First-principles data

## amorphous In-Ga-Zn oxide (In:Ga:Zn = 2:3:1), O atom (bonded to 2 In and 2 Ga; 2.60 Å from the defect) at an O vacancy holding two H (charge 0; as two H on metals; the missing O was bonded to 1 In and 2 Ga; nearest metals Ga at 1.8 Å, In at 2.2 Å, Ga at 2.4 Å, Ga at 3.4 Å and Ga at 3.8 Å)
HSE06 on r2SCAN geometries results
remark: such values missed their lab check; a learned potential made the glass
¹⁷O quadrupole coupling C_Q (eQV_zz/h): 2.45 MHz

## amorphous In-Zn oxide (In:Zn = 2:1), O atom (bonded to 3 In and 1 Zn; 3.72 Å from the defect) at interstitial H (charge +1; as a hydroxyl; nearest metals Zn at 2.4 Å, In at 2.5 Å, Zn at 2.5 Å, In at 2.9 Å and Zn at 3.1 Å)
LAK on r2SCAN geometries results
remark: such values missed their lab check; a learned potential made the glass
¹⁷O quadrupole coupling C_Q (eQV_zz/h): -1.91 MHz

## amorphous Ga-Zn oxide (Ga:Zn = 1:2), O atom (bonded to 1 Ga and 2 Zn; to 2 Ga and 2 Zn without the defect; 3.14 Å from the defect) at interstitial H (charge -1; as a hydroxyl; nearest metals Zn at 2.4 Å, Zn at 2.5 Å, Zn at 2.6 Å, Zn at 2.6 Å and Ga at 3.2 Å)
LAK on r2SCAN geometries results
remark: such values missed their lab check; a learned potential made the glass; metals trap two of the electrons, and in HSE06 such forms are almost never as stable as charge +1; includes a lasting rearrangement of the glass
¹⁷O quadrupole coupling C_Q (eQV_zz/h): 4.37 MHz

## In-Ga-Zn oxide (amorphous, 3:1:1 metal atomic ratio), O atom (bonded to 3 In and 1 Zn; 3.81 Å from the defect) at interstitial H (charge -1; as a hydroxyl; nearest metals In at 2.4 Å, In at 2.7 Å, In at 2.7 Å, In at 3.0 Å and Ga at 3.2 Å)
DFT (r2SCAN) results
remark: such values missed their lab check; a learned potential made the glass; the structure isn't a minimum in HSE06; it may ionize in a larger cell; metals trap two of the electrons, and in HSE06 such forms are almost never as stable as charge +1
¹⁷O quadrupole coupling C_Q (eQV_zz/h): 1.88 MHz
electric-field-gradient (EFG) asymmetry η: 0.50

## amorphous In-Ga oxide (In:Ga = 1:5), O atom (bonded to 3 Ga at 1.83 to 2.00 Å), defect-free, quenched sample 5
HSE06 on r2SCAN geometries results
remark: such values missed their lab check; a learned potential made the glass
¹⁷O quadrupole coupling C_Q (eQV_zz/h): 5.31 MHz

## In-Ga-O in the amorphous phase (In:Ga at. ratio 1:1), O atom (bonded to 1 In and 2 Ga; 3.81 Å from the defect) at interstitial H (charge -1; as a hydroxyl; nearest metals Ga at 2.3 Å, Ga at 2.5 Å, In at 2.5 Å, In at 3.2 Å and In at 3.2 Å)
LAK on r2SCAN geometries results
remark: such values missed their lab check; a learned potential made the glass; metals trap two of the electrons, and in HSE06 such forms are almost never as stable as charge +1; includes a lasting rearrangement of the glass
¹⁷O quadrupole coupling C_Q (eQV_zz/h): 5.42 MHz

## In-Ga-O in the amorphous phase (In:Ga at. ratio 1:2), O atom (bonded to 4 In at 2.12 to 2.23 Å), sample 4, generated by quenching, no defect introduced
DFT (r2SCAN) results
remark: such values missed their lab check; a learned potential made the glass
¹⁷O quadrupole coupling C_Q (eQV_zz/h): 2.15 MHz
electric-field-gradient (EFG) asymmetry η: 0.31

## amorphous InGaZnO4 (cooled at 3 K/ps), O atom (bonded to 2 In, 1 Ga and 1 Zn; to 2 In and 1 Ga without the defect; 3.72 Å from the defect) at interstitial H (charge +1; as a hydroxyl; nearest metals Zn at 2.3 Å, Zn at 2.4 Å, Zn at 2.5 Å, Ga at 2.6 Å and In at 2.9 Å)
LAK on r2SCAN geometries results
remark: such values missed their lab check; a learned potential made the glass; includes a lasting rearrangement of the glass
¹⁷O quadrupole coupling C_Q (eQV_zz/h): -1.43 MHz

## a-In2O3, O atom (bonded to 4 In; 3.44 Å from the defect) at an O vacancy (charge 0; the missing O was bonded to 3 In; nearest metals In at 1.8 Å, In at 2.0 Å, In at 2.6 Å, In at 3.5 Å and In at 3.8 Å)
HSE06 on r2SCAN geometries results
remark: such values missed their lab check; a learned potential made the glass; the structure isn't a minimum in HSE06
¹⁷O quadrupole coupling C_Q (eQV_zz/h): -2.17 MHz

## amorphous In-Zn oxide (In:Zn = 5:1), O atom (bonded to 3 In; 2.61 Å from the defect) at interstitial H (charge +1; as a hydroxyl; nearest metals In at 2.4 Å, In at 2.6 Å, Zn at 2.8 Å, In at 2.8 Å and In at 2.8 Å)
HSE06 on r2SCAN geometries results
remark: such values missed their lab check; a learned potential made the glass
¹⁷O quadrupole coupling C_Q (eQV_zz/h): 5.18 MHz

## amorphous In-Ga-Zn oxide (In:Ga:Zn = 2:1:3), O atom (bonded to 2 In, 1 Ga and 1 Zn at 1.88 to 2.37 Å), defect-free, quenched sample 3
DFT (r2SCAN) results
remark: such values missed their lab check; a learned potential made the glass
¹⁷O quadrupole coupling C_Q (eQV_zz/h): 1.39 MHz
electric-field-gradient (EFG) asymmetry η: 0.05

## Ga-Zn-O in the amorphous phase (Ga:Zn at. ratio 1:1), O atom (bonded to 1 Ga and 2 Zn at 1.80 to 1.93 Å), sample 5, generated by quenching, no defect introduced
HSE06 on r2SCAN geometries results
remark: such values missed their lab check; a learned potential made the glass
¹⁷O quadrupole coupling C_Q (eQV_zz/h): 5.69 MHz

## amorphous In-Ga-Zn oxide (In:Ga:Zn = 1:4:1), O atom (bonded to 1 In, 2 Ga and 1 Zn; 2.41 Å from the defect) at an O vacancy holding one H (charge +1; as H on metal; the missing O was bonded to 1 In, 1 Ga and 1 Zn; nearest metals Ga at 2.1 Å, Zn at 2.1 Å, In at 2.7 Å, Ga at 2.7 Å and Zn at 3.1 Å)
LAK on r2SCAN geometries results
remark: such values missed their lab check; a learned potential made the glass
¹⁷O quadrupole coupling C_Q (eQV_zz/h): -1.42 MHz

## In-Ga-O in the amorphous phase (In:Ga at. ratio 2:1), O atom (bonded to 3 In and 1 Ga; 3.15 Å from the defect) at interstitial H (charge -1; as a hydroxyl; nearest metals In at 2.5 Å, Ga at 2.7 Å, In at 2.8 Å, In at 2.8 Å and Ga at 2.9 Å)
HSE06 on r2SCAN geometries results
remark: such values missed their lab check; a learned potential made the glass; it may ionize in a larger cell; metals trap two of the electrons, and in HSE06 such forms are almost never as stable as charge +1; includes a lasting rearrangement of the glass
¹⁷O quadrupole coupling C_Q (eQV_zz/h): 2.64 MHz

## In-Ga-Zn oxide (amorphous, 3:2:1 metal atomic ratio), O atom (bonded to 4 In at 2.06 to 2.20 Å), sample 6, generated by quenching, no defect introduced
HSE06 on r2SCAN geometries results
remark: such values missed their lab check; a learned potential made the glass
¹⁷O quadrupole coupling C_Q (eQV_zz/h): -1.13 MHz

## amorphous In-Ga-Zn oxide (In:Ga:Zn = 1:2:1), O atom (bonded to 3 Ga; 3.79 Å from the defect) at interstitial H (charge -1; as a hydroxyl; nearest metals Zn at 2.3 Å, Zn at 2.4 Å, Ga at 2.6 Å, Zn at 2.8 Å and Ga at 3.1 Å)
HSE06 on r2SCAN geometries results
remark: such values missed their lab check; a learned potential made the glass; metals trap two of the electrons, and in HSE06 such forms are almost never as stable as charge +1
¹⁷O quadrupole coupling C_Q (eQV_zz/h): 4.56 MHz